* InMo3Se3 (P6_3/m): r²SCAN+rVV10 volumetric mass density 6.92 g/cm3, signed distance to the hull of all other phases (positive above) 6 meV/atom, E_coh 4.61 eV atom⁻¹
* CaMgS2 (R-3m): DFT-r2SCAN volumetric mass density 2.64 g/cm3, signed distance to the hull of all other phases (positive above) 29 meV/atom, E_coh 4.46 eV atom⁻¹
* Zr2CCl2 (R-3m): vdW-DF3-opt2 volumetric mass density 4.87 g/cm3, signed distance to the hull of all other phases (positive above) -131 meV/atom, electronic density of states at the Fermi level N(E_F) 0.31 per eV per atom
* Ba3SnO (Imma): r²SCAN+rVV10 volumetric mass density 5.65 g/cm3, signed distance to the hull of all other phases (positive above) -69 meV/atom, E_coh 4.27 eV atom⁻¹, electronic density of states at the Fermi level N(E_F) 0.02 per eV per atom
* Nb3Re (Fm-3m): DFT-r2SCAN volumetric mass density 11.41 g/cm3, signed distance to the hull of all other phases (positive above) 5 meV/atom, E_coh 6.94 eV atom⁻¹, electronic density of states at the Fermi level N(E_F) 0.65 per eV per atom
* CrB-type YSi (Cmcm): DFT-PBE volumetric mass density 4.48 g/cm3, signed distance to the hull of all other phases (positive above) -86 meV/atom, E_coh 5.23 eV atom⁻¹, electronic density of states at the Fermi level N(E_F) 0.53 per eV per atom [experiment: density = 4.53 g/cm³ (X-ray)]
* CsNi2S4 (R-3m): DFT-PBE volumetric mass density 3.84 g/cm3, signed distance to the hull of all other phases (positive above) 91 meV/atom, E_coh 3.69 eV atom⁻¹, electronic density of states at the Fermi level N(E_F) 0.71 per eV per atom
* Ca3H2F4 (P-3m1): r²SCAN+rVV10 volumetric mass density 2.77 g/cm3, signed distance to the hull of all other phases (positive above) 17 meV/atom, E_coh 4.73 eV atom⁻¹
* Ba2FeO4 (I4/mmm): r²SCAN+U volumetric mass density 6.22 g/cm3, signed distance to the hull of all other phases (positive above) -30 meV/atom, electronic density of states at the Fermi level N(E_F) 0.08 per eV per atom
* LaB2C2 (P4/mbm): DFT-r2SCAN volumetric mass density 5.27 g/cm3, signed distance to the hull of all other phases (positive above) -94 meV/atom, E_coh 6.83 eV atom⁻¹, electronic density of states at the Fermi level N(E_F) 0.18 per eV per atom
* SrLa2Cu6 (P6/mmm): DFT-r2SCAN volumetric mass density 6.49 g/cm3, signed distance to the hull of all other phases (positive above) 19 meV/atom, E_coh 3.81 eV atom⁻¹, electronic density of states at the Fermi level N(E_F) 0.60 per eV per atom
* cristobalite-type BAsO4 (I-4): DFT-r2SCAN volumetric mass density 3.63 g/cm3, signed distance to the hull of all other phases (positive above) -60 meV/atom, E_coh 5.23 eV atom⁻¹ [experiment: density = 3.64 g/cm³]
* LaGeSi (I4_1md): DFT-PBEsol volumetric mass density 6.00 g/cm3, electronic density of states at the Fermi level N(E_F) 0.53 per eV per atom
* Pd8B (Pmmm): DFT-r2SCAN volumetric mass density 11.17 g/cm3, signed distance to the hull of all other phases (positive above) 42 meV/atom, E_coh 4.45 eV atom⁻¹, electronic density of states at the Fermi level N(E_F) 1.10 per eV per atom
* K2Hf3Se6 (C2/m): DFT-PBE volumetric mass density 5.99 g/cm3, signed distance to the hull of all other phases (positive above) -78 meV/atom, E_coh 4.69 eV atom⁻¹, electronic density of states at the Fermi level N(E_F) 0.35 per eV per atom
* CsInZr2O6 (P-1): r²SCAN+rVV10 volumetric mass density 5.13 g/cm3, signed distance to the hull of all other phases (positive above) 44 meV/atom, E_coh 6.21 eV atom⁻¹